First-principles data

Compound; Space group; Case; Method; Remark; Result; expt.
A15 Ti3Ir; -; -; PBEsol; -; cell parameter a 4.952 angstrom; a = 5.012 Å (A15)
ZrBr3; P63/mcm; -; LDA; doubtful; density of electronic states g(E) within roughly 0.4 eV on either side of the Fermi level 0.306 states/eV per atom; -
matlockite-type bismuth(III) oxyiodide; -; isolated sheet, 3 layers; r²SCAN+rVV10; -; ionisation energy 6.6 eV; -
VMoN2; P-3m1; (10-10) surface, 7.2 Å film; r2SCAN; -; work function φ 4.4 eV; -
HgGaAlO4; R3m; -; MACE-MPA-0 (machine-learned potential); -; cell volume per atom 12 Å³/atom; -
CsMgCl3 (caesium magnesium chloride); P6_3/mmc; (10-10)-oriented surface, 18.7 Å film; PBEsol; -; CBM depth below vacuum 1.1 eV; -
Hf2Mo2CN; Cmmm; -; PBE; -; density of electronic states g(E) within roughly 0.4 eV on either side of the Fermi level 0.601 states/eV per atom; -
CoPtSi4; R-3m; -; PBE; without LO-TO splitting; highest Γ-point phonon frequency 364 cm⁻¹; -
ZnSiN2 (zinc silicon nitride); R3m; (11-20)-oriented surface, 9.2 Å film; LDA; -; ionisation energy 5.6 eV; -
SrMg2FeH8; P-3m1; neutral Li at an interstitial site (Li_i), 36-atom cell, from the pure elements; LDA; doubtful: it includes the strain energy of another functional's geometry; E_f 0.3 eV; -
Lu2Se3 (lutetium sesquiselenide); Immm; (010)-oriented surface, 11.0 Å film; r2SCAN; -; surface energy σ 0.4 J m⁻²; -
SnBiInTe4; R3m; sheet, 2 layers; r2SCAN; doubtful; ionisation energy 4.7 eV; -
Ca3MgF8; Immm; -; PBE; -; average bond length from Ca to its 6 closest atoms 2.274 angstrom; -
PbGeO4; -; (010) film, about 10 Å thick ({110} on the underlying tetragonal axes), with S for the outermost O; PBE; -; density of electronic states g(E) within roughly 0.2 eV on either side of the Fermi level 0.178 states/eV per atom; -
WSeTe; -; isolated sheet; HSE06; doubtful; ionisation energy 5.7 eV; -
CuSbPCl; P3m1; isolated sheet, 1 layer; PBEsol+D3; doubtful: it includes the strain energy of another functional's geometry; formation energy -0.1 eV atom⁻¹; -
orthorhombic calcium difluoride (010) surface; -; 7.1 Å film; PBEsol; -; CBM depth below vacuum 1.2 eV; -
ScInN2; C2/m; -; PBEsol; -; "cell parameter a 10.69 angstrom; unit-cell edge length b 3.233 angstrom; c 5.567 angstrom"; -
CuAgIn2S4; P-4m2; neutral vacant Ag site (Va_Ag), 32-atom cell, from the pure elements; PBEsol; -; E_f 0.6 eV; -
ordered ZnS0.75Se0.25 (010) surface; Cm; 3.9 Å film; r²SCAN+rVV10; -; ionisation energy 6.3 eV; -
SnOS; P2_13; -; HSE06@PBE; -; theoretical electronic band gap 0.9 eV; -
MgGe2O5; Pc; N-for-O substitution (N_O) (site 2 of 10), 1 in 20; PBE; -; "theoretical largest energy gap near the Fermi level 0.854 eV; theoretical HOMO-LUMO gap 0.854 eV"; -
rocksalt caesium iodide (001) surface; -; 11.4 Å film; HSE06; -; CBM depth below vacuum 1.2 eV; CsI (Pm-3m): electron affinity 0.1 eV
orthorhombic tungsten monoboride (001) surface; -; 10.9 Å film; WC; doubtful: it includes the strain energy of another functional's geometry; surface energy σ 3.7 J m⁻²; -